1. orthorhombic MgPd2Au5 (#55), neutral Pd vacancy, 32-atom cell: TASK density of states within about 0.4 eV of the Fermi level 0.253 states/eV per atom
2. monoclinic WReS3Se (#8), 2D form, 1 layer: MS-PBEl (remark: doubtful) work function 3.9 eV
3. orthorhombic MgIn2O4 (#74), Ge on the In site (6-fold site), 1 in 8: PET-OMat-S+D3(BJ) (machine-learned potential) substitution energy 0.4 eV
4. rhombohedral Sr4SnO6 (#167): r2SCAN (remark: doubtful) hole mass (harmonic mean over directions) 5.333 m_e
5. triclinic Be2AlGaSi2N6 (#1): HSE06 formation energy -1.2 eV per atom
6. SrCoNi2 (R-3m): PBEsol+DMFT largest lasting moment of a d shell in the paramagnet 1.206 μB, largest instantaneous moment of a d shell 1.680 μB, mass enhancement of the quasiparticles 3.647
7. tetragonal LaMnSiN (#129), Zn on the Mn site, 1 in 8: r2SCAN density of states within about 0.4 eV of the Fermi level 0.397 states/eV per atom, spin polarisation near the Fermi level -15.27 %, net spin moment of the cell 14.03 μB, largest spin moment on one atom 2.494 μB
8. Sc2Pd8Te (P4/mmm): r2SCAN density of states within about 0.4 eV of the Fermi level 0.293 states/eV per atom